First-principles data

According to PBEsol (partly with r²SCAN force constants) + T-matrix and Boltzmann transport, substitutional Au on the Si site in β-Si3N4 (P63/m) (charge state -3, off-center Au, free-carrier scattering neglected, defect concentration 1×10²⁰ cm⁻³, directionally averaged) (remark: the same calculation in r2SCAN missed its lab check on dopants that give free carriers; the defect's scattering is probably a little low; this method makes the pure crystal's conductivity far too high) has a defect contribution to the thermal resistivity at 300 K of 23 m K/kW.